Simulation summary

tetragonal MgTe3 (P-421m) | PBE | hole effective mass (harmonic mean over directions): 0.359 m0 | Voigt–Reuss–Hill shear modulus: 8.07 GPa | Young's modulus (Voigt–Reuss–Hill average): 20.53 GPa | elastic tensor component C11: 57.19 GPa | elastic tensor component C12: 26.63 GPa
Ga3AlP4 (Amm2), -1% biaxial strain in the (001) plane | PBEsol+D3 | hole effective mass (harmonic mean over directions): 0.225 m0
hexagonal Br3Cl3LaY (P-6) | LDA (remark: doubtful) | hole effective mass (harmonic mean over directions): 0.986 m0
tetragonal InN3ScY (I4mm), -2% equibiaxial strain in (100) | PBEsol | hole effective mass (harmonic mean over directions): 0.404 m0 | ΔE vs. the undeformed cell: 12.50 meV atom⁻¹ | direction-averaged in-plane stress σ_ip (positive for tension): -8.068 GPa
LuTeF (R-3m) | WC (remark: doubtful: the gap is so narrow that the bands may be inverted) | hole effective mass (harmonic mean over directions): 0.237 m0
rhombohedral CsH6KO6Sn (R3), +1% equibiaxial strain in (0001) | r2SCAN (remark: doubtful) | hole effective mass (harmonic mean over directions): 4.129 m0
defect chalcopyrite zinc selenogallate (I-4) | PBE | hole effective mass (harmonic mean over directions): 0.317 m0
cubic AgAl5Se8 (F-43m), -4.5% equibiaxial strain in (001) | WC (remark: doubtful) | hole effective mass (harmonic mean over directions): 0.641 m0
S4Se2TiZr2, ultrathin sheet | PBE | hole effective mass (harmonic mean over directions): 0.181 m0
rhombohedral Al2O6SrTi (R32) | PBE+U | hole effective mass (harmonic mean over directions): 1.387 m0
trigonal AlB3N2P2 (P3m1) | r2SCAN | hole effective mass (harmonic mean over directions): 0.372 m0
rhombohedral AlBiO3 (R3m) | PW91 | hole effective mass (harmonic mean over directions): 1.420 m0